Calculated properties

According to LAK on r²SCAN geometries, cubic ZnS (F-43m) doped with In on 6.25% of the Zn sites (1.6×10²¹ cm⁻³) (periodic array of neutral dopants, at the undoped r2SCAN lattice, no spin-orbit coupling) (remark: not checked against measurements) has a net magnetic moment per dopant of 1 Bohr magnetons, a magnetic moment of the indium atom of 0.30 Bohr magnetons and a magnetic moment on the atoms neighboring In of 0.40 Bohr magnetons.
According to r2SCAN, 4H-SiC (P63mc) with a substitutional Mn concentration of 1.3×10²¹/cm³ (2.78% of Si lattice sites) (periodic array of neutral dopants, site beside 4 C (quasi-cubic), at the undoped r2SCAN lattice, site symmetry 3m, no spin-orbit coupling) (remark: not checked against measurements; another form is close in energy, and other methods may prefer it) has a net magnetic moment per dopant of 3 Bohr magnetons, a magnetic moment of the manganese atom of 2.99 Bohr magnetons and a magnetic moment on the atoms neighboring Mn of -0.25 Bohr magnetons.
At the LAK on r²SCAN geometries level, cubic SrTiO3 (Pm-3m) with Ce on 6.25% of the Sr sites (1.0×10²¹ cm⁻³) (periodic array of neutral dopants, at the undoped r2SCAN lattice, no spin-orbit coupling) (remark: not checked against measurements; forms that distort the whole host were lower) shows a net magnetic moment per dopant of 0.95 Bohr magnetons, a magnetic moment of the cerium atom of 0.98 Bohr magnetons and a magnetic moment on the atoms neighboring Ce of -0.01 Bohr magnetons.
According to r2SCAN, crystalline InAlP2 (P-4m2) with 3.4×10²⁰ cm⁻³ of C impurities at 3.12% In-site occupancy (ordered alloy, periodic array of neutral dopants, at the undoped r2SCAN lattice, site symmetry m, no spin-orbit coupling) (remark: not checked against measurements; another form is close in energy, and other methods may prefer it) has a net magnetic moment per dopant of 1 Bohr magnetons, a magnetic moment of the carbon atom of 0.36 Bohr magnetons and a magnetic moment on the atoms neighboring C of 0.04 Bohr magnetons.
According to HSE06 on r²SCAN geometries, cerium-doped α-Ga2O3 (R-3c), 6.25% Ga-site substitution, 2.6×10²¹ cm⁻³ (periodic array of neutral dopants, at the undoped r2SCAN lattice, no spin-orbit coupling) (remark: not checked against measurements) has a net magnetic moment per dopant of 1 Bohr magnetons, a magnetic moment of the cerium atom of 0.93 Bohr magnetons and a magnetic moment on the atoms neighboring Ce of -0.02 Bohr magnetons.
According to HSE06 on r²SCAN geometries, Mn-doped Ge (Fd-3m, 6.8×10²⁰ cm⁻³, 1.56 at.% substitutional Mn) (periodic array of neutral dopants, at the undoped r2SCAN lattice, no spin-orbit coupling, conduction band edge taken at L) (remark: not checked against measurements; unreliable, as the coarse k-mesh may polarize the carriers falsely; its carriers are neither clearly free nor bound) has a net magnetic moment per dopant of 3 Bohr magnetons, a magnetic moment of the manganese atom of 4.05 Bohr magnetons and a magnetic moment on the atoms neighboring Mn of -0.48 Bohr magnetons.
At the LAK on r²SCAN geometries level, InAlP2 (P-4m2) with Si on 1.56% of the P sites (3.4×10²⁰ cm⁻³) (ordered alloy, periodic array of neutral dopants, at the undoped r2SCAN lattice, no spin-orbit coupling) (remark: not checked against measurements) shows a net magnetic moment per dopant of 1 Bohr magnetons, a magnetic moment of the silicon atom of 0.15 Bohr magnetons and a magnetic moment on the atoms neighboring Si of 0.14 Bohr magnetons.
According to HSE06 on r²SCAN geometries, Mg-substituted 3C-SiC (F-43m) at a doping level of 1.5×10²¹ atoms/cm³ (3.12% of Si lattice positions) (periodic array of neutral dopants, at the undoped r2SCAN lattice, no spin-orbit coupling) (remark: not checked against measurements) has a net magnetic moment per dopant of 2 Bohr magnetons, a magnetic moment of the magnesium atom of 0.05 Bohr magnetons and a magnetic moment on the atoms neighboring Mg of 0.73 Bohr magnetons.
At the LAK on r²SCAN+rVV10 geometries level, HfS2, P-3m1 phase, with 4.17% of Hf replaced by Re (6.2 × 10^20 cm^-3) (bulk layered crystal, periodic array of neutral dopants, at the undoped r2SCAN+rVV10 lattice, no spin-orbit coupling) (remark: not checked against measurements) shows a net magnetic moment per dopant of 3 Bohr magnetons, a magnetic moment of the rhenium atom of 2.32 Bohr magnetons and a magnetic moment on the atoms neighboring Re of 0.16 Bohr magnetons.
According to LAK on r²SCAN geometries, GaAlAs2 (space group P-4m2) with 12.5% of the Al atoms replaced by C (1.4×10²¹ cm⁻³) (ordered alloy, periodic array of neutral dopants, at the undoped r2SCAN lattice, no spin-orbit coupling) (remark: not checked against measurements) has a net magnetic moment per dopant of 0.78 Bohr magnetons, a magnetic moment of the carbon atom of 0.10 Bohr magnetons and a magnetic moment on the atoms neighboring C of 0.17 Bohr magnetons.
At the r²SCAN on r²SCAN+rVV10 geometries level, 2H-MoSe2 (P63/mmc) with Sn on 4.17% of the Mo sites (6.7×10²⁰ cm⁻³) (bulk layered crystal, periodic array of neutral dopants, at the undoped r2SCAN+rVV10 lattice, no spin-orbit coupling) (remark: not checked against measurements) shows a net magnetic moment per dopant of 2 Bohr magnetons, a magnetic moment of the tin atom of 0.01 Bohr magnetons and a magnetic moment on the atoms neighboring Sn of 0.04 Bohr magnetons.
According to HSE06 on r²SCAN geometries, cubic diamond (Fd-3m) with 1.56% substitution of C by Tl (dopant density 2.8×10²¹ cm⁻³) (periodic array of neutral dopants, at the undoped r2SCAN lattice, no spin-orbit coupling) (remark: not checked against measurements) has a net magnetic moment per dopant of 1 Bohr magnetons, a magnetic moment of the thallium atom of 0.18 Bohr magnetons and a magnetic moment on the atoms neighboring Tl of 0.39 Bohr magnetons.
According to TASK on r²SCAN geometries, rutile GeO2 (P42/mnm) with Mo/(Mo+Ge) = 6.25% (2.2×10²¹ cm⁻³) (periodic array of neutral dopants, at the undoped r2SCAN lattice, no spin-orbit coupling) (remark: not checked against measurements) has a net magnetic moment per dopant of 2 Bohr magnetons, a magnetic moment of the molybdenum atom of 1.78 Bohr magnetons and a magnetic moment on the atoms neighboring Mo of -0.07 Bohr magnetons.
At the TASK on r²SCAN geometries level, bulk GaAs (F-43m) in which 1.56% of the gallium sites are occupied by hafnium (impurity density 3.4×10²⁰ cm⁻³) (periodic array of neutral dopants, at the undoped r2SCAN lattice, no spin-orbit coupling) (remark: not checked against measurements) shows a net magnetic moment per dopant of 0.98 Bohr magnetons, a magnetic moment of the hafnium atom of 0.56 Bohr magnetons and a magnetic moment on the atoms neighboring Hf of -0.09 Bohr magnetons.
At the TASK on r²SCAN+rVV10 geometries level, Br-substituted 2H-WSe2 (P63/mmc, 1.56% of Se replaced, N_Br = 5.0×10²⁰ cm⁻³) (bulk layered crystal, periodic array of neutral dopants, at the undoped r2SCAN+rVV10 lattice, no spin-orbit coupling) (remark: not checked against measurements; its carriers are neither clearly free nor bound) shows a net magnetic moment per dopant of 0.73 Bohr magnetons, a magnetic moment of the bromine atom of 0.02 Bohr magnetons and a magnetic moment on the atoms neighboring Br of 0.53 Bohr magnetons.
According to TASK on r²SCAN+rVV10 geometries, N-substituted 2H-MoTe2 (P63/mmc, 1% of Te replaced, N_N = 2.6×10²⁰ cm⁻³) (bulk layered crystal, periodic array of neutral dopants, at the undoped r2SCAN+rVV10 lattice, no spin-orbit coupling) (remark: not checked against measurements; its carriers are neither clearly free nor bound) has a net magnetic moment per dopant of 0.95 Bohr magnetons, a magnetic moment of the nitrogen atom of 0.14 Bohr magnetons and a magnetic moment on the atoms neighboring N of -0.07 Bohr magnetons.
At the r2SCAN level, bulk AlAs (F-43m) in which 3.12% of the arsenic sites are occupied by oxygen (impurity density 6.8×10²⁰ cm⁻³) (periodic array of neutral dopants, at the undoped r2SCAN lattice, site symmetry 3m, no spin-orbit coupling) (remark: not checked against measurements) shows a net magnetic moment per dopant of 1 Bohr magnetons, a magnetic moment of the oxygen atom of 0.05 Bohr magnetons and a magnetic moment on the atoms neighboring O of 0.17 Bohr magnetons.
At the TASK on r²SCAN geometries level, α-Ga2O3 (R-3c) with Ce on 1.56% of the Ga sites (6.5×10²⁰ cm⁻³) (periodic array of neutral dopants, at the undoped r2SCAN lattice, no spin-orbit coupling) (remark: not checked against measurements; dopant states pin the Fermi level, so the carrier count is an estimate) shows a net magnetic moment per dopant of 0.92 Bohr magnetons, a magnetic moment of the cerium atom of 0.86 Bohr magnetons and a magnetic moment on the atoms neighboring Ce of -0.04 Bohr magnetons.
At the HSE06 on r²SCAN geometries level, 4H-SiC (P63mc) with a substitutional Mg concentration of 1.3×10²¹/cm³ (2.78% of Si lattice sites) (periodic array of neutral dopants, site beside 4 C (quasi-cubic), at the undoped r2SCAN lattice, site symmetry 3m, no spin-orbit coupling) (remark: not checked against measurements; another form is close in energy, and other methods may prefer it) shows a net magnetic moment per dopant of 2 Bohr magnetons, a magnetic moment of the magnesium atom of 0.06 Bohr magnetons and a magnetic moment on the atoms neighboring Mg of 0.76 Bohr magnetons.
At the LAK on r²SCAN+rVV10 geometries level, Tc-substituted 2H-MoS2 (P63/mmc, 4.17% of Mo replaced, N_Tc = 7.7×10²⁰ cm⁻³) (bulk layered crystal, periodic array of neutral dopants, at the undoped r2SCAN+rVV10 lattice, site symmetry mm2, no spin-orbit coupling) (remark: not checked against measurements; another form is close in energy, and other methods may prefer it) shows a net magnetic moment per dopant of 1 Bohr magnetons, a magnetic moment of the technetium atom of 0.51 Bohr magnetons and a magnetic moment on the atoms neighboring Tc of 0.10 Bohr magnetons.
At the LAK on r²SCAN geometries level, C-doped AlAs (F-43m, 6.25% of Al sites substituted, 1.4×10²¹ cm⁻³) (periodic array of neutral dopants, at the undoped r2SCAN lattice, no spin-orbit coupling) (remark: not checked against measurements) shows a net magnetic moment per dopant of 0.93 Bohr magnetons, a magnetic moment of the carbon atom of 0.12 Bohr magnetons and a magnetic moment on the atoms neighboring C of 0.19 Bohr magnetons.
At the TASK on r²SCAN geometries level, GaAlAs2 (space group P-4m2) with 12.5% of the Ga atoms replaced by C (1.4×10²¹ cm⁻³) (ordered alloy, periodic array of neutral dopants, at the undoped r2SCAN lattice, no spin-orbit coupling) (remark: not checked against measurements; its carriers are neither clearly free nor bound) shows a net magnetic moment per dopant of 0.71 Bohr magnetons, a magnetic moment of the carbon atom of 0.12 Bohr magnetons and a magnetic moment on the atoms neighboring C of 0.14 Bohr magnetons.